Simulation summary

* K2ScTlI6 in R3, Sr substituting for K (site 1 of 2), 1 in 8: B1WC calculated largest energy gap near the Fermi level 2.908 eV, net μ_spin per cell 1 Bohr magnetons, largest on-site spin moment 0.262 Bohr magnetons
* Zr10CrSb4As in C2, neutral Zr vacancy (6-fold site), 32-atom cell: DFT-r2SCAN (remark: doubtful: the average over energy may be far from the value at the Fermi level itself, and can even change the other way) average DOS within approximately ±0.4 eV of the Fermi level 0.754 states/eV per atom
* monoclinic Ca1 Mg5 Se6 in C2/m, #12: DFT-PBEsol electron effective mass 0.34 mₑ
* orthorhombic As2 Ga1 In1(110) surface in Amm2, #38, 8.7 Å slab: DFT-r2SCAN calculated E_gap 0.00 eV [experiment: Ga0.5In0.5As (alloy): band gap = 0.8 eV (polycrystal, 100 K, direct, n = 5e16 to 2.5e18 cm-3, photoconductivity)]
* orthorhombic La2 Mg1 in Cmcm, #63: DFT-HSE06 average DOS within approximately ±0.2 eV of the Fermi level 0.976 states/eV per atom
* rhombohedral C4 Hf2 Ti1 W1 in R3m, #160, neutral C vacancy (next to 3 Hf and 3 Ti), periodic cell with 32 atoms: HSE03 average DOS within approximately ±0.4 eV of the Fermi level 0.219 states/eV per atom
* orthorhombic Ba2 Na1 O12 Sr2 Ta3 in Fmmm, #69: DFT-r2SCAN (remark: doubtful: the cell and its end members may not have kept one structure) alloy formation enthalpy from the Im-3m parent compounds NaBa4Ta3O12 and NaSr4Ta3O12 2.469 meV atom⁻¹
* tetragonal Cu1 Np1 O1 P1(100) surface in P4/nmm, #129, 3.7 Å slab: DFT-r2SCAN average DOS within approximately ±0.2 eV of the Fermi level 0.454 states/eV per atom, spin polarisation near the Fermi level 49.02 %, largest on-site spin moment 3.026 Bohr magnetons
* orthorhombic Fe6 Ir1 Ru2 in Immm, #71: DFT-PBEsol (remark: doubtful) calculated E_gap 0.00 eV
* tetragonal Ba1 La4 in I4/mmm, #139: DFT-HSE06 (remark: doubtful: it includes the strain energy of another functional's geometry) formation enthalpy 0.08 eV atom⁻¹
* Ag4Br3I in I-42m: DFT-r2SCAN cell parameter a 6.328 angstrom, lattice parameter c 12.63 angstrom
* trigonal C1 N6 Nb6 W1 in P3m1, #156, Ta substitutional on Nb (site 2 of 6), dopant: Ta, 16.7%: MS0 average DOS within approximately ±0.4 eV of the Fermi level 0.133 states/eV per atom
* CaNiAgGe in P4/nmm, (100) surface, 3.9 Å film: DFT-r2SCAN calculated E_gap 0.00 eV
* hexagonal Be2 Ru1(10-10) surface in P6_3/mmc, #194, 7.5 Å slab: MS-PBEl average DOS within approximately ±0.2 eV of the Fermi level 0.685 states/eV per atom
* rhombohedral Bi1 Sb1 Se1 Te2 in R-3m, #166, 2D slab, 2-layer stack: rVV10 calculated direct band gap 0.480 eV
* tetragonal Al1 Ga2 P3 in P-4m2, #115: DD-r2SCANH calculated largest energy gap near the Fermi level 2.438 eV, calculated gap between the highest occupied and lowest unoccupied levels 2.438 eV
* monoclinic Co1 P2 Ru1(001) surface in P2_1/m, #11, 11.5 Å slab: r2SCAN+rVV10 surface energy γ 2.03 J/m^2
* monoclinic Al1 As4 Ga6 P3 in Cm, #8, Ti substitutional on Ga (site 3 of 6), substituted fraction x = 1/18: DFT-r2SCAN substitutional energy 0.53 eV
* Sc4IrPt2Zn in R-3m, La substituting for Sc (8-fold site), 1 in 16: r2SCAN+SOC average DOS within approximately ±0.4 eV of the Fermi level 0.516 states/eV per atom
* Hf2Pt2AlSb in Fdd2, neutral Hf-on-Pt antisite, 24-atom cell, from the pure elements: GAM E_form 5.95 eV
* monoclinic Al1 Ga1 Mg1 S3 Se1 in Cm, #8: DFT-r2SCAN lowest photon energy hν with α ≥ 10 μm⁻¹ 3.850 eV, reflectivity at 589 nm 17.07 %, index of refraction n for 589 nm light 2.408, extinction coefficient k at 589 nm 0.000, index of refraction n for 193 nm light 2.765, extinction coefficient k at 193 nm 1.583
* InSbS in C2/m, sheet, 4 layers: optB86b-vdW electron affinity χ 4.16 eV
* CaZn2GaAl in Imm2, (100) surface, 12.2 Å film: mBEEF (remark: doubtful) average DOS within approximately ±0.2 eV of the Fermi level 0.400 states/eV per atom
* tetragonal Au3 Bi1 Mg2(110) surface in P4/mmm, #123, 7.1 Å slab: r2SCAN+SOC (remark: doubtful) average DOS within approximately ±0.2 eV of the Fermi level 0.382 states/eV per atom
* NbMo2S2Se4 in Cm: HSE12s calculated E_gap 0.00 eV
* hexagonal In2 Mg6 Zn1(10-10) surface in P-62m, #189, 14.0 Å slab: DFT-r2SCAN average DOS within approximately ±0.2 eV of the Fermi level 0.403 states/eV per atom
* monoclinic Cs3 I5 Rb2(100) surface in C2/m, #12, 7.6 Å slab: DFT-HSE06 electron affinity χ 1.76 eV
* rhombohedral Ca3 Mg1 O8 in R-3, #148: DFT-HSE06 crystallographic density Dx 3.093 g/cm3, mean nearest-neighbour distance 1.736 angstrom, cell parameter a 7.470 angstrom, lattice parameter c 9.082 angstrom, average distance from Mg to its 6 nearest neighbors 2.143 angstrom, average distance from Ca to its 6 nearest neighbors 2.348 angstrom
* Zr6AlTe2 in P31m, Br substituting for Te, 1 in 6: r2SCAN+SOC substitutional energy 1.74 eV
* hexagonal Ga3 Pd2 Sr1 in P6/mmm, #191, neutral Sr vacancy, periodic cell with 36 atoms: DFT-r2SCAN average DOS within approximately ±0.4 eV of the Fermi level 0.464 states/eV per atom
* orthorhombic Ba2 Ga1 In1 O5 in Ima2, #46, Hg substitutional on Ga, substituted fraction x = 1/4: DFT-r2SCAN (remark: doubtful: the moment doesn't fit the electron count, so bands are partly filled on this k-mesh) calculated largest energy gap near the Fermi level 2.004 eV, calculated gap between the highest occupied and lowest unoccupied levels 0.000 eV
* tetragonal Fe3 Mn3 Ni4(110) surface in P4/mmm, #123, 3.5 Å slab: DFT-r2SCAN (remark: doubtful: it includes the strain energy of another functional's geometry) surface energy γ 1.64 J/m^2